Within DFT-r2SCAN, Gd1 In3 O6 (R3, rhombohedral) (remark: the magnetic order is undecided) is found to have a net magnetization of 0.70 Bohr magnetons per atom.
Fe3 Ge2 (P6̄m2, hexagonal) was studied in DFT-r2SCAN, where its net magnetization equals 1.40 Bohr magnetons per atom. In experiments on Fe1.5Ge (alloy, Ni2In type, P63/mmc), the saturation moment per atom is 0.84 μB.
Ba1 Ni2 O6 Ti1 (Cm, monoclinic) was studied in r²SCAN+U (remark: the magnetic order is undecided), where its net magnetization equals 0.00 Bohr magnetons per atom.
Within DFT-HSE06, Ag1 F6 Fe1 Rb1 (I4̄m2, tetragonal) is found to have a net magnetization of 0.00 Bohr magnetons per atom.
Within r²SCAN+rVV10, Al1 C3 N5 (Pmmn, orthorhombic) is found to have a net magnetization of 0.00 Bohr magnetons per atom.
Within r²SCAN+U, Sr3MnAsF5 (P63mc) is found to have a net magnetization of 0.00 Bohr magnetons per atom.
Cu2 O6 Rh1 Ti1 (Cccm, orthorhombic) was studied in DFT-r2SCAN, where its net magnetization equals 0.10 Bohr magnetons per atom.
Au1 Re3 Se4 (P1̄, triclinic) was studied in r²SCAN+rVV10, where its net magnetization equals 0.00 Bohr magnetons per atom.
BeAs2O6 (C2) was studied in r²SCAN+rVV10, where its net magnetization equals 0.00 Bohr magnetons per atom.
Within DFT-r2SCAN, Sr3CoNbN4 (P212121) (remark: the magnetic order is undecided) is found to have a net magnetization of 0.22 Bohr magnetons per atom.
Within r²SCAN+rVV10, K2 O2 S1 V1 (Cmcm, orthorhombic) (remark: the magnetic order is undecided) is found to have a net magnetization of 0.17 Bohr magnetons per atom.
Mn1 Ru2 Ta1 (Fm3̄m, cubic) was studied in DFT-r2SCAN, where its net magnetization equals 0.00 Bohr magnetons per atom.
Within DFT-r2SCAN, Au2 Si1 Ti1 (P4/nmm, tetragonal) is found to have a net magnetization of 0.00 Bohr magnetons per atom.
Within DFT-r2SCAN, Mg₂SiO₄ (magnesium orthosilicate) (P4̄2₁m, tetragonal) is found to have a net magnetization of 0.00 Bohr magnetons per atom.
Co3 Pt1 Rh4 (P4/mmm, tetragonal) was studied in DFT-r2SCAN, where its net magnetization equals 1.19 Bohr magnetons per atom.
Al1 B1 Mn1 O5 (P1̄, triclinic) was studied in r²SCAN+U (remark: the magnetic order is undecided), where its net magnetization equals 0.00 Bohr magnetons per atom.
Within DFT-r2SCAN, Mn2Ti3N5 (C2/m) is found to have a net magnetization of 0.00 Bohr magnetons per atom.
Within r²SCAN+U, Co1 Li1 Mg1 Mn2 O8 Zn1 (P4₃, tetragonal) (remark: the magnetic order is undecided) is found to have a net magnetization of 0.43 Bohr magnetons per atom.
Within r²SCAN+U, Cr1 F8 Ti1 (P1̄, triclinic) (remark: the magnetic order is undecided) is found to have a net magnetization of 0.07 Bohr magnetons per atom.
Within DFT-r2SCAN, Mo1 N5 Zr3 (Pmc2₁, orthorhombic) is found to have a net magnetization of 0.00 Bohr magnetons per atom.
VSe₂ (vanadium diselenide) (Pa3̄, cubic) was studied in r²SCAN+D4, where its net magnetization equals 1.00 Bohr magnetons per atom.
Er1 Fe3 N4 (Cm, monoclinic) was studied in DFT-r2SCAN (remark: 4f moments left out), where its net magnetization equals 0.00 Bohr magnetons per atom.
Cr2ZnGe (I4/mcm) was studied in DFT-r2SCAN, where its net magnetization equals 0.00 Bohr magnetons per atom.
Li2IrTeSe5 (P21/c) was studied in DFT-HSE06, where its net magnetization equals 0.11 Bohr magnetons per atom.
In2 Sn5 V3 (Fmm2, orthorhombic) was studied in DFT-r2SCAN, where its net magnetization equals 0.00 Bohr magnetons per atom.
C2 Ce1 Ta1 (R3̄m, rhombohedral) was studied in DFT-r2SCAN, where its net magnetization equals 0.00 Bohr magnetons per atom.
Within r²SCAN+rVV10, Mo₂S₅ (molybdenum(V) sulfide) (Cmcm, orthorhombic) is found to have a net magnetization of 0.00 Bohr magnetons per atom.
Cr1 Mn1 Te3 Zn1 (R3m, rhombohedral) was studied in r²SCAN+rVV10, where its net magnetization equals 0.18 Bohr magnetons per atom.
Within r²SCAN+rVV10, In2Hf2(Se2)(P2Se6)Se4 (P-1) is found to have a net magnetization of 0.00 Bohr magnetons per atom.
Within DFT-r2SCAN, SrMn2Ge (P63/mmc) is found to have a net magnetization of 0.00 Bohr magnetons per atom.
Within r²SCAN+rVV10, Ir2 O7 Ru1 (C222₁, orthorhombic) is found to have a net magnetization of 0.00 Bohr magnetons per atom.
In1 K4 Li1 Sn3 (Cc, monoclinic) was studied in DFT-r2SCAN, where its net magnetization equals 0.00 Bohr magnetons per atom.